Calculated properties

Mg4Te3Se [Pmn21]; DD-r²SCANH with spin-orbit coupling; excess of the smallest direct bandgap over the fundamental bandgap at the DD-r2SCANH level: 0.00 eV
Mg3Nd5Ca (11-21) [#193]; r2SCAN; surface formation energy: 0.84 J/m2
CrGeO2 (0 0 1) [#166]; r2SCAN; surface formation energy: 0.73 J/m2
GeSi3 [#115], F at an interstitial site; r²SCAN, against HSE06's band edges; donor level below the CBM: 0.50 eV; defect acceptor level above the valence band edge: 0.42 eV; energy separation between the deepest defect level and the nearest band edge: 0.42 eV
Ta6C5 [#12]; r2SCAN; incompressibility: 291 GPa
Co6Fe [#12], dilute Al solute; r2SCAN; E_sol(Al): -0.84 eV; aluminum solution energy E_sol at saturation: 0.32 eV; change in supercell volume due to one Al atom: 1.1 Å3
HfS [#225]; r2SCAN; E_f: -1.24 eV per atom
ZnMg15Se8S8 [#42]; r²SCANh; mean atomic volume: 24.2 A^3/atom
LiZnN [F-43m], neutral N vacancy; r²SCAN with the RPA's correction; RPA-corrected E_f(V_N): 2.59 eV
Ga3Co13 [#38]; r2SCAN; maximum magnetic moment on an individual atom: 1.89 Bohr magnetons; spontaneous magnetization: 1.38 T; unsigned degree of spin polarisation at EF: 35 %; energy change from FM to the most stable non-FM ordering: 71 meV per magnetic atom
CuBiS (0 1 0) [#62]; r2SCAN; surface formation energy: 0.35 J/m2
AuLaBaS3 [#63]; r²SCAN+rVV10, without spin-orbit coupling, averaged at 300 K, over all directions; average hole effective mass: 0.95 m0